{"compound": "AgP₂ScSe₆", "space_group": "P-31c", "system": "freestanding sheet, N = 3 layers", "method": "r2SCAN+D3(BJ)-ATM", "ionisation energy [eV]": 5.9}
{"compound": "Pb3SeTe2", "space_group": "P4/nmm", "system": "(110) surface, 9.6 Å film", "method": "DFT-PBEsol", "ionisation energy [eV]": 4.5}